Compound & Space group & Case & Method & Remark & Result \\
\hline
monoclinic In₈Sn₃ & C2/m, No. 12 & - & MACE-MPA-0 (machine-learned potential) & doubtful: it relaxed to a cell whose proportions differ from the given one's by over 8% & energy of formation 0.0 eV/atom \\
trigonal HfZrBiSb & P3̄m1, No. 164 & point defect Sn_Sb (next to 6 Zr), sublattice concentration 1/8 & DFT-r2SCAN & - & density of states within about 0.4 eV of the Fermi level 0.404 states/eV per atom \\
rhombohedral ordered Ga₀.₂₅Al₀.₇₅P₀.₂₅Sb₀.₇₅ & R3m, No. 160 & (112̄0)-oriented surface, film 10.6 angstroms in thickness & DFT-PBEsol & - & calculated band gap 0.5 eV \\
TiMo3S5Se3 & Cm & Sb substituting for Mo (site 3 of 3), 1 in 6 & rev-vdW-DF2 & doubtful: it includes the strain energy of another functional's geometry & substitution energy 4.2 eV \\